Computed values

We ran EAM (force field) on MoPt2Ni (P4/mmm) and found that its lowest ω_opt(Γ) (< 0 if imaginary) is 71.35 1/cm.

When ordered BaMg₀.₅Cd₀.₅Zn₂Au₂ (C2/m, No. 12) (at the lattice parameters of Ba₂MgInAu₄Zn₄) is calculated with GGA-PBEsol, the lowest ω_opt(Γ) (< 0 if imaginary) is 41.60 1/cm.

We ran r²SCAN on Mn₂Fe₂Ni (I4mm, No. 107) (ε = +1% along [001], all other strain components zero) and found that its lowest ω_opt(Γ) (< 0 if imaginary) is 103.3 1/cm.

We ran r2SCAN+D3(BJ) on CoAsO₄ (C2/m, No. 12) (pressure: 6 GPa) and found that its lowest ω_opt(Γ) (< 0 if imaginary) is 242.4 1/cm.

We ran GGA-PBEsol on strontium hafnate (SrHfO₃) (Imma, No. 74) and found that its lowest ω_opt(Γ) (< 0 if imaginary) is 74.00 1/cm.

We ran r²SCAN on MgCu₂In₂S₅ (Cm, No. 8) (under biaxial strain of +4.5% in the (010) plane, other dimensions fixed) and found that its lowest ω_opt(Γ) (< 0 if imaginary) is 46.46 1/cm.

We ran HSE06 on YNi₃Cu₂ (P6/mmm, No. 191) and found that its lowest ω_opt(Γ) (< 0 if imaginary) is 43.68 1/cm.

When VNi₂ (Cmcm, No. 63) is calculated with GGA-PBEsol, the lowest ω_opt(Γ) (< 0 if imaginary) is 144.3 1/cm.

We ran r²SCAN on Cs₄KCuO₂Te (P4/mmm, No. 123) (at the lattice parameters of Cs₄KCuO₂Se) and found that its lowest ω_opt(Γ) (< 0 if imaginary) is 20.40 1/cm.

When CsRbSeF6 (P3m1) is calculated with GGA-PBEsol, the lowest ω_opt(Γ) (< 0 if imaginary) is 47.31 1/cm.

When ordered Hg₀.₄Cd₀.₆S₀.₂Se₀.₈ (Imm2, No. 44) is calculated with PET-OMat-S (machine-learned potential), the lowest ω_opt(Γ) (< 0 if imaginary) is 22.80 1/cm.

When SrRuTeO₆ (P312, No. 149) (pressure: 20 GPa) is calculated with vdW-DF2, the lowest ω_opt(Γ) (< 0 if imaginary) is 66.16 1/cm.